| Formula | Method | Average hole effective mass (HSE06) [m_e] |
|---|---|---|
| antifluorite Mg2C | HSE06 with spin-orbit coupling where it matters, averaged at 300 K, over all directions | 0.83 |